Computed values

Sc6Ni16Ga7 [Fm-3m] by DFT-r2SCAN => mean Bader effective charge Q_B of Sc 1.55 e, mean Bader effective charge Q_B of Ni -0.58 e, mean Bader effective charge Q_B of Ga -0.01 e
CrRhTaO₆ [P4₂nm, no. 102] by r2SCAN+U => main component V_zz of the EFG tensor at Ta 9.80 ×10²¹ V/m², η_Q(Ta) 0.95, absolute value of eQV_zz/h at the tantalum nucleus 751 MHz, highest-frequency Ta NQR line 145 MHz
Ag₅GaTe₆ [C2/m, no. 12] by r2SCAN+rVV10 => ε_1 at 633 nm -2.6, dielectric loss factor ε″ at 633 nm wavelength 6.9
Bi₂ScO₄F [P4/mmm, no. 123] by DFT-r2SCAN => main component V_zz of the EFG tensor at F -0.22 ×10²¹ V/m², η_Q(F) 0.00